We ran r²SCAN+rVV10 on the reaction HfCl4 → HfCl3* + Cl* at a full inhibitor layer of (dimethylamino)trimethylsilane (bound by SiMe3(NMe2) → SiC5H14N* + ½ H2; 2.0 per nm²), less one molecule per cell, on bare Mo(110) slab (surface cell area 1.54 nm²) and found that its q_B(reacting Mo, TS) from Bader charge analysis is 0.04 e, its q_B(reacting Hf, TS) from Bader charge analysis is 1.78 e and its q_B(reacting Cl, TS) from Bader charge analysis is -0.69 e.

We ran r²SCAN+rVV10 on the reaction MoO2Cl2 → MoOCl2* + O* at a full inhibitor layer of butanal (bound by butanal → C4H7O* + ½ H2; 4.0 per nm²) on bare W(110) slab (surface cell area 1.48 nm²) (remark: the inhibitors move aside, over an unknown barrier) and found that its q_B(reacting Mo, TS) from Bader charge analysis is 1.72 e and its q_B(reacting O, TS) from Bader charge analysis is -1.18 e.